{"compound": "a-HfO2 (6.7 OH/nm²)", "system": "MoO2Cl2 adsorbed on a full inhibitor layer of butanethiol (bound by BuSH + OH* → C4H9S* + H2O; 3.3 per nm²), 1.19 nm² supercell, gas pressure 10 Pa", "method": "transition-state theory on rev-vdW-DF2//r2SCAN+rVV10", "remark": "not checked against measurements; one patch of a glass that a learned potential made; with estimated vibrations", "log10(equilibrium coverage) of the molecularly adsorbed species at 400 °C, as a fraction of sites and with reactions neglected": -6.4}
{"compound": "a-SiO2 (4.1 OH/nm²)", "system": "bis(ethylcyclopentadienyl)ruthenium adsorbed on a full inhibitor layer of trimethoxy(phenyl)silane (bound by SiPh(OMe)3 + H* → SiC8H11O2* + CH4O; 2.1 per nm²), 1.45 nm² supercell, gas pressure 10 Pa", "method": "transition-state theory on r2SCAN+rVV10", "remark": "not checked against measurements; one patch of a glass that a learned potential made; the slab has a lower form; with estimated vibrations", "log10(equilibrium coverage) of the molecularly adsorbed species at 250 °C, as a fraction of sites and with reactions neglected": -8.1}
{"compound": "a-Al2O3 (7.2 OH/nm²)", "system": "WCl5 adsorbed on a full inhibitor layer of aniline (bound by aniline + OH* → C6H6N* + H2O; 4.5 per nm²), less one molecule per cell,, 1.11 nm² supercell, gas pressure 10 Pa", "method": "transition-state theory on rev-vdW-DF2//r2SCAN+rVV10", "remark": "not checked against measurements; one patch of a glass that a learned potential made; the slab has a lower form; with estimated vibrations", "log10(equilibrium coverage) of the molecularly adsorbed species at 400 °C, as a fraction of sites and with reactions neglected": -9.5}
{"compound": "a-Si3N4 with 4.3 NH2/nm² and 4.3 NH/nm²", "system": "GeCl4 adsorbed, 1.16 nm² supercell, gas pressure 10 Pa", "method": "transition-state theory on HSE06-D3(BJ)//r2SCAN+rVV10", "remark": "not checked against measurements; includes a surface proton's move; one patch of a glass that a learned potential made; the slab has a lower form", "log10(equilibrium coverage) of the molecularly adsorbed species at 250 °C, as a fraction of sites and with reactions neglected": -1.2}
{"compound": "bare W(110)", "system": "tetrakis(tert-butoxo)hafnium adsorbed on a full inhibitor layer of ethanol (bound by EtOH → C2H5O* + ½ H2; 6.7 per nm²), 1.48 nm² cell, gas at 10 Pa", "method": "transition-state theory on r2SCAN+rVV10", "remark": "not checked against measurements; with estimated vibrations", "log10(equilibrium coverage) of the molecularly adsorbed species at 250 °C, as a fraction of sites and with reactions neglected": -10.3}
{"compound": "bare TiN(100) surface", "system": "HfCl4 adsorbed on a full inhibitor layer of butanal (bound by butanal → C4H7O* + ½ H2; 5.6 per nm²), less one molecule per cell,, 1.78 nm² supercell, gas pressure 10 Pa", "method": "transition-state theory on optB88-vdW//r2SCAN+rVV10", "remark": "not checked against measurements; it binds more strongly between the inhibitors; with estimated vibrations", "log10(equilibrium coverage) of the molecularly adsorbed species at 250 °C, as a fraction of sites and with reactions neglected": -8.7}
{"compound": "clean (100) facet of Cu", "system": "(dimethylamino)trimethylsilane adsorbed, 1.01 nm² supercell, gas pressure 10 Pa", "method": "transition-state theory on r2SCAN+rVV10", "log10(equilibrium coverage) of the molecularly adsorbed species at 250 °C, as a fraction of sites and with reactions neglected": -3.8}
{"compound": "bare Mo(110)", "system": "bis(ethylbenzene)molybdenum adsorbed on a full inhibitor layer of 3-hexyne (bound by hexyne → C6H9* + ½ H2; 3.3 per nm²), 1.54 nm² cell, gas at 10 Pa", "method": "transition-state theory on rev-vdW-DF2//r2SCAN+rVV10", "remark": "not checked against measurements; a structure isn't fully relaxed; with estimated vibrations", "log10(equilibrium coverage) of the molecularly adsorbed species at 250 °C, as a fraction of sites and with reactions neglected": -8.4}
{"compound": "bare Ru(0001)", "system": "H2O adsorbed on a full inhibitor layer of butylamine (bound by BuNH2 → C4H10N* + ½ H2; 2.5 per nm²), 1.57 nm² cell, gas at 10 Pa", "method": "transition-state theory on rev-vdW-DF2//r2SCAN+rVV10", "remark": "r2SCAN+rVV10 missed its lab check on layers' densities and losses", "log10(equilibrium coverage) of the molecularly adsorbed species at 250 °C, as a fraction of sites and with reactions neglected": -5.5}
{"compound": "amorphous MoO3 with 4.1 × 10¹⁴ OH/cm² (model of Mo native oxide)", "system": "MoO2Cl2 adsorbed, 1.46 nm² supercell, gas pressure 10 Pa", "method": "transition-state theory on rev-vdW-DF2//r2SCAN+rVV10", "remark": "not checked against measurements; one patch of a glass that a learned potential made", "log10(equilibrium coverage) of the molecularly adsorbed species at 250 °C, as a fraction of sites and with reactions neglected": -7.2}
{"compound": "hydroxylated m-ZrO2(-111) surface (4.5 bridging OH/nm²)", "system": "MoCl5 adsorbed on a full inhibitor layer of butylphosphonic acid (bound by BuPO3H2 + OH* → PC4H10O3* + H2O; 4.5 per nm²), less one molecule per cell,, 1.33 nm² supercell, gas pressure 10 Pa", "method": "transition-state theory on HSE06-D3(BJ)//r2SCAN+rVV10", "remark": "not checked against measurements; the reference layer relaxed to a lower form; with estimated vibrations", "log10(equilibrium coverage) of the molecularly adsorbed species at 400 °C, as a fraction of sites and with reactions neglected": -7.3}
{"compound": "clean (0001) facet of Co", "system": "MoO2Cl2 adsorbed on a full inhibitor layer of acetylacetone (enol) (bound by Hacac → C5H7O2* + ½ H2; 2.7 per nm²), less one molecule per cell,, 1.47 nm² supercell, gas pressure 10 Pa", "method": "transition-state theory on optB88-vdW//r2SCAN+rVV10", "remark": "not checked against measurements; with estimated vibrations", "log10(equilibrium coverage) of the molecularly adsorbed species at 400 °C, as a fraction of sites and with reactions neglected": 0.0}